HISS run on an O vacancy near the interface of amorphous ZrO2 on amorphous Al2O3, 2.0 Å into the amorphous Al2O3 from interface 2, at a site bonded to 3 Al + 1 Zr (remark: one site in one model; a metastable level in HSE06; includes a wider rearrangement of the stack; not converged with the cell's size; a lower structure may be missing; the same calculation in HSE06 missed its lab check) finished: transition level above valence band of amorphous ZrO2 (+2/+1) = 5.18 eV